Calculated properties

a-Al2O3 (7.2 OH/nm²), reaction O-H* + MoO2Cl2 → O-MoO2Cl* + HCl at a full inhibitor layer of tris(dimethylamino)(methyl)silane (bound by SiMe(NMe2)3 + H* → SiC5H15N2* + C2H7N; 1.8 per nm²), 1.11 nm² cell, gas at 10 Pa / transition-state theory on HSE06-D3(BJ)//r²SCAN+rVV10 (remark: not checked against measurements; one patch of a glass that a learned potential made; other bonds change too; the slab has a lower form; with estimated vibrations) / Arrhenius activation energy of the reaction from the adsorbed state at 400 °C 1.14 eV / log10(k/s⁻¹) from the adsorbed state at 400 °C 4.7 / log10 of the reverse rate constant in s⁻¹ at 400 °C 9.8 / log10 of the reactive sticking probability at 400 °C -4.2
a-HfO2 (6.7 OH/nm²), reaction O-H* + HfCp(OMe)3 → O-Hf(C5H5)(OMe)2* + MeOH (HfCp(OMe)3 = (cyclopentadienyl)trimethoxohafnium) at a full inhibitor layer of bis(dimethylamino)dimethylsilane (bound by SiMe2(NMe2)2 + H* → SiC4H12N* + C2H7N; 1.7 per nm²), less one molecule per cell,, 1.19 nm² cell, gas at 10 Pa / transition-state theory on rev-vdW-DF2//r²SCAN+rVV10 (remark: not checked against measurements; one patch of a glass that a learned potential made; with estimated vibrations) / Arrhenius activation energy of the reaction from the adsorbed state at 250 °C 0.42 eV / log10(k/s⁻¹) from the adsorbed state at 250 °C 9.0 / log10 of the reverse rate constant in s⁻¹ at 250 °C 13.0 / log10 of the reactive sticking probability at 250 °C -0.8
SiOCH, modeled as methylated amorphous SiO2 with 2.8 Si-CH3 and 1.4 OH per nm², reaction O-H* + Ru(EtCp)2 → O-Ru(EtCp)* + EtCpH (Ru(EtCp)2 = bis(ethylcyclopentadienyl)ruthenium) at a full inhibitor layer of (tert-butyl)(dimethylamino)dimethylsilane (bound by SiMe2(tBu)(NMe2) + H* → SiC6H15* + C2H7N; 0.7 per nm²), 1.45 nm² cell, gas at 10 Pa / transition-state theory on optB88-vdW//r²SCAN+rVV10 (remark: not checked against measurements; one patch of a glass that a learned potential made; the slab may have a lower form; with estimated vibrations) / Arrhenius activation energy of the reaction from the adsorbed state at 250 °C 2.30 eV / log10(k/s⁻¹) from the adsorbed state at 250 °C -9.0 / log10 of the reverse rate constant in s⁻¹ at 250 °C 7.3 / Ea for desorption of the gaseous product (Arrhenius, 250 °C) 1.44 eV / log10 k_des (k_des in s⁻¹) for the gaseous product at 250 °C 5.4 / log10 of the reactive sticking probability at 250 °C -19.7
amorphous Si3N4 with 4.3×10¹⁴ cm⁻² NH2 and 4.3×10¹⁴ cm⁻² NH, reaction N-H* + Hf(NMe2)4 → N-Hf(NMe2)3* + HNMe2 (Hf(NMe2)4 = tetrakis(dimethylamido)hafnium) at a full inhibitor layer of hexafluoroacetylacetone (enol) (bound by Hhfac + NH2* → C5HO2F6* + NH3; 1.7 per nm²), less one molecule per cell,, 1.16 nm² cell, gas at 10 Pa / transition-state theory on HSE06-D3(BJ)//r²SCAN+rVV10 (remark: not checked against measurements; its edge-sharing tetrahedra may be unusually reactive; one patch of a glass that a learned potential made; the slab has a lower form; with estimated vibrations) / Arrhenius activation energy of the reaction from the adsorbed state at 250 °C 0.44 eV / log10(k/s⁻¹) from the adsorbed state at 250 °C 6.5 / log10 of the reverse rate constant in s⁻¹ at 250 °C 7.6 / log10 of the reactive sticking probability at 250 °C -3.5
pristine (100) surface of TiN, reaction Mo(PhEt)2 → C16H19Mo* + H* (by C-H scission, on the surface's metal atoms; Mo(PhEt)2 = bis(ethylbenzene)molybdenum) at a full inhibitor layer of pyridine (bound by pyridine → C5H4N* + ½ H2; 4.5 per nm²), 1.78 nm² cell, gas at 10 Pa / transition-state theory on optB88-vdW//r²SCAN+rVV10 (remark: not checked against measurements; its electronic state is in doubt; other bonds change too; the inhibitors move aside, over an unknown barrier; with estimated vibrations) / Arrhenius activation energy of the reaction from the adsorbed state at 250 °C 2.49 eV / log10(k/s⁻¹) from the adsorbed state at 250 °C -11.2 / log10 of the reverse rate constant in s⁻¹ at 250 °C -4.0
bare W(110) surface, reaction Mo(cht)(CO)3 → C10H7MoO3* + H* (by C-H scission; Mo(cht)(CO)3 = tricarbonyl(cycloheptatriene)molybdenum) at a full inhibitor layer of (dimethylamino)trimethylsilane (bound by SiMe3(NMe2) → SiC5H14N* + ½ H2; 2.0 per nm²), 1.48 nm² cell, gas at 10 Pa / transition-state theory on optB88-vdW//r²SCAN+rVV10 (remark: not checked against measurements; the inhibitors move aside, over an unknown barrier; with estimated vibrations) / Arrhenius activation energy of the reaction from the adsorbed state at 250 °C 1.37 eV / log10(k/s⁻¹) from the adsorbed state at 250 °C -3.8 / log10 of the reverse rate constant in s⁻¹ at 250 °C 3.2 / log10 of the reactive sticking probability at 250 °C -15.1
bare Cu(111) surface, reaction Hhfac → hfac* + H* (by O-H scission; Hhfac = hexafluoroacetylacetone (enol)), 0.88 nm² cell, gas at 10 Pa / transition-state theory on r²SCAN+rVV10 (remark: this method missed its lab check on sticking probabilities) / Arrhenius activation energy of the reaction from the adsorbed state at 250 °C 0.70 eV / log10 of the prefactor of the reaction from the adsorbed state in s⁻¹ at 250 °C 14.1 / log10(k/s⁻¹) from the adsorbed state at 250 °C 7.3 / log10 of the reverse rate constant in s⁻¹ at 250 °C 3.2 / log10 of the reactive sticking probability at 250 °C -3.4
bare Ru(0001) surface, reaction Ru(PhEt)(Et-chd) → Ru(PhEt)* + Et-chd* (Ru(PhEt)(Et-chd) = (1-ethyl-1,4-cyclohexadiene)(ethylbenzene)ruthenium) at a full inhibitor layer of aniline (bound by aniline → C6H6N* + ½ H2; 1.9 per nm²), less one molecule per cell,, 1.57 nm² cell, gas at 10 Pa / transition-state theory on optB88-vdW//r²SCAN+rVV10 (remark: not checked against measurements; from a constrained structure, not a true saddle; with estimated vibrations) / Arrhenius activation energy of the reaction from the adsorbed state at 250 °C 2.00 eV / log10(k/s⁻¹) from the adsorbed state at 250 °C -6.2 / log10 of the reverse rate constant in s⁻¹ at 250 °C -5.6 / base-10 logarithm of the per-site forward rate in s⁻¹ at 250 °C, assuming no reverse reaction -6.2